compound	symmetry	case	theory	formation energy [eV per atom]	lab value
Co2NiBe3	P-3m1	-	r2SCAN meta-GGA	-0.30	-
Tc2Os7C	P63/mmc	-	r2SCAN meta-GGA	0.10	-
La2ZnAl3	R-3m	-	r²SCAN+rVV10	-0.51	-
BaTeS3	P21/m	-	r2SCAN meta-GGA	-1.06	-
antifluorite Li2Te	-	-	r²SCAN+rVV10	-1.18	formation enthalpy = -85 kcal/mol (298 K)
Li3Cu2P2	P-4m2	-	r2SCAN meta-GGA	-0.51	-
Sb2SeS2	R3m	-	r²SCAN+rVV10	-0.26	-
BeIn2F4	P21/c	without spin polarization	r2SCAN meta-GGA	-2.55	-
Ac2PdTl4In4	P4/mmm	-	r2SCAN meta-GGA	-0.44	-
Cs2U2O7	C2/m	-	DFT (PBEsol)	-2.82	formation enthalpy = -3220 kJ/mol (298.15 K)
TlAgHgI4	I-4	-	HSE06 hybrid DFT	-0.49	-
LaSbO2Se	I4mm	-	r2SCAN meta-GGA	-2.19	-